triclinic NbVO5 [P-1, No. 2] | HSE06 hybrid DFT (remark: doubtful: it includes the strain energy of another functional's geometry) | Nb2O5–V2O5 mixing energy (C2/c endmembers as reference) 11.79 meV per atom